Compound  Space group  Method  Result
La6Sb3P2Se  #12  r2SCAN+rVV10  La 5d PDOS at EF (states/eV/La atom) 0.33; La 4f PDOS at EF (states/eV/La atom) 0.042; Sb 5s PDOS at EF (states/eV/Sb atom) 0.001; Sb 5p PDOS at EF (states/eV/Sb atom) 0.073; P 3p PDOS at EF (states/eV/P atom) 0.050; Se 4p PDOS at EF (states/eV/Se atom) 0.034
K3Ni2O4 (potassium nickel oxide)  #11  r2SCAN+U  first-neighbor distance r(Ni–O) 1.79 Å; first-neighbor distance r(K–O) 2.60 Å